Computed values

## clean platinum (111) surface, ordered monolayer of the phosphonic acid C4H11O3P (R-PO(OH)2 → RPO3* + H2, R = butyl), 3.75 molecules per square nanometre, with 1 in the computational cell
BEEF-vdW on rev-vdW-DF2 geometries results
remark: this kind of calculation missed its lab check; such changes were mostly too negative
work function shift ΔΦ on coating: -1.20 eV

## clean aluminum (111) surface, ordered monolayer of the phosphonic acid C6H7O3P (R-PO(OH)2 → RPO3* + H2, R = phenyl), 3.63 molecules per square nanometre, with 1 in the computational cell
BEEF-vdW on rev-vdW-DF2 geometries results
remark: this kind of calculation missed its lab check; such changes were mostly too negative; a thicker slab binds a little more weakly
work function shift ΔΦ on coating: -1.13 eV

## ZrO2(001) (monoclinic, clean surface), ordered monolayer of the carboxylic acid C9H18O2 (R-COOH → RCOO* + H*, R = octyl, H* on a surface anion), 3.73 molecules per square nanometre, with 1 in the computational cell
optB88-vdW on rev-vdW-DF2 geometries results
remark: this kind of calculation missed its lab check; such changes were mostly too negative; the surface may rebuild to a lower form; includes a rearrangement of the surface
work function shift relative to the uncoated surface, from the vacuum potential step in the absence of band bending: -1.66 eV

## uncoated beta-Ga2O3(010), ordered monolayer of the phosphonic acid C6H7O3P (R-PO(OH)2 → RPO3H* + H*, R = phenyl, H* on a surface anion), 4.37 molecules per square nanometre, with 3 in the computational cell
BEEF-vdW on rev-vdW-DF2 geometries results
remark: this kind of calculation missed its lab check; such changes were mostly too negative; protons moved, so the layer isn't quite the equation's product
work function shift relative to the uncoated surface, from the vacuum potential step in the absence of band bending: -1.26 eV

## hydroxylated α-Al2O3(1-102), with 4.1 terminal OH and 4.1 bridging OH per nm², ordered monolayer of the silanetriol C12H28O3Si (O-H* + R-Si(OH)3 → O-Si(OH)2R* + H2O, R = dodecyl), 4.11 molecules per nm², 1 per cell
r2SCAN+rVV10 on rev-vdW-DF2 geometries results
remark: this kind of calculation missed its lab check; such changes were mostly too negative; the silanes aren't cross-linked; protons moved, so the layer isn't quite the equation's product
work function shift relative to the uncoated surface, from the vacuum potential step in the absence of band bending: 1.10 eV

## bare AlN(10-10) surface, ordered monolayer of the sulfonic acid C12H26O3S (R-SO3H → RSO3* + H*, R = dodecyl, H* on a surface anion), 3.24 molecules per square nanometre, with 1 in the computational cell
rev-vdW-DF2 results
remark: this kind of calculation missed its lab check; such changes were mostly too negative
work function shift relative to the uncoated surface, from the vacuum potential step in the absence of band bending: -0.69 eV